DFT results

Within rev-vdW-DF2//r²SCAN+rVV10, the reaction [C4H9O3P]H* + HfCl4 → [C4H9O3P]HfCl3* + HCl at a full inhibitor layer of butylphosphonic acid (bound by BuPO3H2 + OH* → PC4H10O3* + H2O; 3.4 per nm²), less one molecule per cell, on amorphous SiO2 with 4.1 OH per nm² (1.45 nm² cell) (remark: not checked against measurements; from a constrained structure, not a true saddle; one patch of a glass that a learned potential made; the constraint may raise the top; the products lie above the transition state; the slab has a lower form) is found to have a TS energy relative to separated reactants of -1.54 eV.